## BiAlTeO₆ (space group P-31c)
HSE06 hybrid DFT results
calculated smallest valence-to-conduction band separation at the same k-point: 4.00 eV

## Rb₂Pt₃S₄ (space group Fmmm)
HSE06 hybrid DFT results
calculated smallest valence-to-conduction band separation at the same k-point: 2.64 eV
calculated band-gap energy (incl. SOC): 2.46 eV
crystal density: 6.30 g/cm^3
energy relative to competing phases: -24 meV atom⁻¹

## cobalt tellurite (space group Pnma)
r2SCAN meta-GGA results
calculated smallest valence-to-conduction band separation at the same k-point: 1.48 eV

## SrCuN (space group Pnma)
HSE06 hybrid DFT results
calculated smallest valence-to-conduction band separation at the same k-point: 1.15 eV
calculated band-gap energy (incl. SOC): 1.15 eV